{"formula": "monoclinic hafnium oxide", "sg": "P21/c, No. 14", "case": "copper substituting for hafnium, charge -1, spin 1, about C1 symmetry, nucleus: O with 3 Hf at 2.13 to 2.22 Å and 1 Cu at 2.15 Å, 2.15 Å from the atom with the most spin", "xc": "DFT-HSE06", "remark": "the ground state is unsure", "principal ¹⁷O hyperfine value (smallest in size) [MHz]": -8.25, "principal ¹⁷O hyperfine value (middle in size) [MHz]": -9.35, "principal ¹⁷O hyperfine value (largest in size) [MHz]": -35.3, "core-polarization part of the isotropic ¹⁷O hyperfine coupling [MHz]": 7.34}
{"formula": "alpha-quartz silica", "sg": "P3221, No. 154", "case": "copper at an interstitial site, charge +2, spin 1/2, about C1 symmetry, nucleus: O with 2 Si at 1.63 to 1.66 Å, 2.44 Å from the atom with the most spin", "xc": "DFT-HSE06", "principal ¹⁷O hyperfine value (smallest in size) [MHz]": -6.49, "principal ¹⁷O hyperfine value (middle in size) [MHz]": -6.58, "principal ¹⁷O hyperfine value (largest in size) [MHz]": -14.3, "core-polarization part of the isotropic ¹⁷O hyperfine coupling [MHz]": 1.57}